Calculated properties

When solute Ir atoms in titanium mononitride (No. 225) (rich limits set by the pure elements or spontaneous vacancies, ignoring other compounds) is calculated with r²SCAN (remark: this method missed its lab check), the activation energy for Ti-vacancy-mediated diffusion at equilibrium under Ti-rich conditions, referenced to the most stable site is 6.60 eV, the equilibrium activation energy for diffusion by the N vacancy mechanism, relative to its most stable site (Ti-rich limit) is 3.18 eV, the equilibrium activation energy for diffusion by the Ti vacancy mechanism, relative to its most stable site (N-rich limit) is 3.42 eV and the activation energy for N-vacancy-mediated diffusion at equilibrium under N-rich conditions, referenced to the most stable site is 8.86 eV. We ran optB86b-vdW on r2SCAN geometries on solute Cr atoms in titanium disilicide (No. 63) (rich limits set by the pure elements or spontaneous vacancies, ignoring other compounds) (remark: the same calculation in r2SCAN missed its lab check; this route is in doubt) and found that its activation energy for Ti-vacancy-mediated diffusion at equilibrium under Ti-rich conditions, referenced to the most stable site is 8.83 eV and its equilibrium activation energy for diffusion by the Ti vacancy mechanism, relative to its most stable site (Si-rich limit) is 5.52 eV. We ran RPBE on r2SCAN geometries on solute Cu atoms in titanium monosilicide (No. 62) (rich limits set by the pure elements or spontaneous vacancies, ignoring other compounds) (remark: the same calculation in r2SCAN missed its lab check) and found that its activation energy for Ti-vacancy-mediated diffusion at equilibrium under Ti-rich conditions, referenced to the most stable site is 8.84 eV and its equilibrium activation energy for diffusion by the Ti vacancy mechanism, relative to its most stable site (Si-rich limit) is 4.40 eV. We ran RPBE on r2SCAN geometries on solute Mn atoms in titanium diboride (No. 191) (rich limits set by the pure elements or spontaneous vacancies, ignoring other compounds) (remark: the same calculation in r2SCAN missed its lab check; may not be converged with the cell's size; this route is in doubt) and found that its activation energy for Ti-vacancy-mediated diffusion at equilibrium under Ti-rich conditions, referenced to the most stable site is 9.97 eV and its equilibrium activation energy for diffusion by the Ti vacancy mechanism, relative to its most stable site (B-rich limit) is 6.87 eV.